Task: estimate the ensemble Monte Carlo (on r2SCAN's valleys corrected by HSE06) result for Ga2TeSe2 in Cc (bands: hse06, direction: fastest, kelvin: 300, field: 100, length: 50).
Answer: maximum electron drift velocity 0.99 10⁷ cm/s, electric field to reach 90% of the maximum electron drift velocity 15 kV/cm, electron drift velocity reduction from E_peak to 2E_peak 12 %, electron drift velocity at 100 kV/cm 0.71 10⁷ cm/s, ensemble-averaged electron energy at a field strength of 100 kV/cm 0.415 eV and average electron velocity over the first 50 nm at 100 kV/cm 1.87 10⁷ cm/s

Q: What does ensemble Monte Carlo (on r2SCAN's valleys corrected by HSE06) give for CuCdAlS3 in C222_1 (bands: hse06, direction: fastest, kelvin: 300, field: 100, length: 50)?
A: The maximum electron drift velocity is 1.82 10⁷ cm/s, the electric field to reach 90% of the maximum electron drift velocity is 51 kV/cm, the field strength at which the electron drift velocity vd peaks is 70 kV/cm, the electron drift velocity reduction from E_peak to 2E_peak is 34 %, the electron drift velocity at 100 kV/cm is 1.58 10⁷ cm/s and the ensemble-averaged electron energy at a field strength of 100 kV/cm is 0.596 eV.

Q: What does ensemble Monte Carlo (on r2SCAN's valleys corrected by HSE06) give for BaZnO2 in P3_121?
A: The maximum electron drift velocity is 1.71 10⁷ cm/s, the electric field to reach 90% of the maximum electron drift velocity is 360 kV/cm, the Monte Carlo electron mobility along the field is 88 cm²/(V s), the ensemble-averaged electron energy at a field strength of 300 kV/cm is 0.112 eV, the average electron velocity over the first 50 nm at 300 kV/cm is 1.32 10⁷ cm/s and the electron drift velocity at 300 kV/cm is 1.37 10⁷ cm/s.

Q: What does Monte Carlo on r2SCAN's valleys give for CaCd2As2 in P-3m1 (bands: r2scan, direction: fastest, kelvin: 300, field: 100, length: 50)?
A: The maximum electron drift velocity is 1.92 10⁷ cm/s, the electric field to reach 90% of the maximum electron drift velocity is 11 kV/cm, the field strength at which the electron drift velocity vd peaks is 15 kV/cm, the electron drift velocity reduction from E_peak to 2E_peak is 23 %, the average electron velocity over the first 50 nm at 100 kV/cm is 4.10 10⁷ cm/s and the Monte Carlo electron mobility along the field is 2200 cm²/(V s).

Task: estimate the Monte Carlo on r2SCAN's valleys result for CaLaAlO4 in I4mm (bands: r2scan, direction: fastest, kelvin: 300, field: 300, length: 50).
Answer: maximum electron drift velocity 1.46 10⁷ cm/s, electric field to reach 90% of the maximum electron drift velocity 860 kV/cm, electron drift velocity at 300 kV/cm 0.84 10⁷ cm/s, ensemble-averaged electron energy at a field strength of 300 kV/cm 0.059 eV, average electron velocity over the first 50 nm at 300 kV/cm 0.825 10⁷ cm/s and Monte Carlo electron mobility along the field 56 cm²/(V s)

Task: estimate the ensemble Monte Carlo (on r2SCAN's valleys corrected by HSE06) result for Ba3ZnO4 in P21/m (bands: hse06, direction: fastest, kelvin: 300, field: 20, length: 50).
Answer: maximum electron drift velocity 1.47 10⁷ cm/s, electric field to reach 90% of the maximum electron drift velocity 360 kV/cm, field strength at which the electron drift velocity vd peaks 530 kV/cm, electron drift velocity reduction from E_peak to 2E_peak 29 %, electron drift velocity at 20 kV/cm 0.163 10⁷ cm/s and ensemble-averaged electron energy at a field strength of 20 kV/cm 0.043 eV